Compound; Symmetry; Functional; Result
Cr2V4N3; #5; PBEsol; "ρ 6.536 g cm⁻³; average nearest-neighbor distance 1.934 Å; a 4.811 Å; cell parameter along the b axis 8.318 Å; unit-cell edge length c 4.442 Å; interaxial angle β in the conventional cell 90.39 deg"
Mg7Se6Te; #160; r²SCAN; "ρ 3.354 g cm⁻³; average nearest-neighbor distance 2.587 Å; a 4.255 Å; unit-cell edge length c 73.07 Å; average Mg-site bond length (4 nearest neighbors) 2.609 Å"
ordered ZnSe0.2Te0.8; #44; r²SCAN; "ρ 5.567 g cm⁻³; average nearest-neighbor distance 2.573 Å; a 4.266 Å; cell parameter along the b axis 21.32 Å; unit-cell edge length c 6.011 Å; average Zn-site bond length (4 nearest neighbors) 2.610 Å"
AsSeBr; #160; rev-vdW-DF2; "ρ 4.947 g cm⁻³; average nearest-neighbor distance 2.698 Å; a 3.781 Å; unit-cell edge length c 19.02 Å; average As-site bond length (6 nearest neighbors) 2.736 Å"
Hg3Pt2Sr; #191; PBEsol; "ρ 13.58 g cm⁻³; average nearest-neighbor distance 2.876 Å; a 5.915 Å; unit-cell edge length c 4.357 Å; average Hg-site bond length (8 nearest neighbors) 2.863 Å"
ordered HfSi0.25Ge0.75; #6; r²SCAN; "ρ 11.18 g cm⁻³; average nearest-neighbor distance 2.650 Å; a 5.300 Å; cell parameter along the b axis 3.872 Å; unit-cell edge length c 6.951 Å; interaxial angle β in the conventional cell 90.20 deg"
Rh4YP3; #123; r²SCAN; "ρ 8.283 g cm⁻³; average nearest-neighbor distance 2.421 Å; a 3.950 Å; unit-cell edge length c 7.626 Å; average Y-site bond length (16 nearest neighbors) 3.064 Å"
Ga3PtSr; #107; r²SCAN; "ρ 7.978 g cm⁻³; average nearest-neighbor distance 2.667 Å; a 4.389 Å; unit-cell edge length c 10.63 Å; average Sr-site bond length (16 nearest neighbors) 3.397 Å"
Mg2Ba4Sb3As; #8; r²SCAN; "ρ 4.623 g cm⁻³; average nearest-neighbor distance 3.064 Å; a 18.05 Å; cell parameter along the b axis 4.813 Å; unit-cell edge length c 8.585 Å; interaxial angle β in the conventional cell 90.58 deg"
LaMgSi; I41md; r²SCAN; "ρ 4.130 g cm⁻³; average nearest-neighbor distance 2.850 Å; a 4.446 Å; unit-cell edge length c 15.56 Å; average Mg-site bond length (3 nearest neighbors) 2.580 Å"
NbFr2SeICl4; #107; r²SCAN; "ρ 4.510 g cm⁻³; average nearest-neighbor distance 2.789 Å; a 7.838 Å; mean shortest distance from Cl to any other atom 2.411 Å; mean shortest distance from I to any other atom 3.136 Å"
RhMgAgH6; #216; r²SCAN; "ρ 5.199 g cm⁻³; average nearest-neighbor distance 1.809 Å; a 6.754 Å; average Ag-site bond length (12 nearest neighbors) 2.388 Å"